compound & symmetry & theory & net moment [μB per atom] \\
\hline
Cr2Mn4Al3C3 & C2/c & r²SCAN & 0.0 \\